{"compound": "amorphous SiO2 with 4.1 F per nm²", "system": "C atom (bonded to H, 2 C and Hf; one of 8 alike) of intact adsorbed Hf(MeCp)2Me(OMe), coverage 0.69 per nm²", "method": "HSE06 ΔSCF on r²SCAN+rVV10 geometries", "remark": "not checked against measurements; one small patch, and a learned potential made the glass; the surface is metastable, as it has a lower form; partly dissociated, with a bond stretched by over 18%", "core-level C 1s binding-energy shift (relative to C bonded to H, 2 C and Hf in gaseous Hf(MeCp)2Me(OMe), a mean over 8 such atoms) [eV]": 0.60}
{"compound": "amorphous HfO2 surface at a coverage of 6.7 OH per nm²", "system": "C atom (in C4H10O3P; bonded to 3 H and C) of reacted BuPO3H2 (split into C4H10O3P (on Hf) and H (on O)), at a coverage of 0.42/nm²", "method": "HSE06 ΔSCF on r²SCAN+rVV10 geometries", "remark": "not checked against measurements; one small patch, and a learned potential made the glass; other products may be lower", "core-level C 1s binding-energy shift (relative to C bonded to 3 H and C in gaseous BuPO3H2) [eV]": -1.04}
{"compound": "hydroxylated α-Al2O3(0001) (15.3 bridging OH/nm²)", "system": "C atom (in CH2Al; bonded to 2 H and Al) of the adsorbed product of the step O-AlMe2* → O-Al(CH2)* + CH4 (earlier: AlMe3 monomer binds at O-H and loses Me as CH4), at a coverage of 0.73/nm²", "method": "PBEsol ΔSCF on r²SCAN+rVV10 geometries", "remark": "not checked against measurements; the product may have lower forms", "core-level C 1s binding-energy shift (relative to C bonded to 3 H and Al in gaseous AlMe3) [eV]": -4.64}
{"compound": "(10-10) surface of β-Si3N4 with NH2 and NH coverages of 4.5 and 4.5 nm⁻²", "system": "C atom (bonded to 3 H and Al; C-Al 1.98 Å) of intact adsorbed AlMe2Cl, at a coverage of 0.76/nm²", "method": "PBEsol ΔSCF on r²SCAN+rVV10 geometries", "remark": "not checked against measurements", "core-level C 1s binding-energy shift (relative to C bonded to 3 H and Al in gaseous AlMe2Cl) [eV]": -2.16}